Formula	Method	Remark	Thermochemical threshold energy at 0 K [eV]
Br⁻ + HfCl2Br⁺ ion-pair channel of gas-phase HfCl2Br2 under electron impact	CCSD(T)//ωB97X-D3(BJ)	not checked against measurements	8.97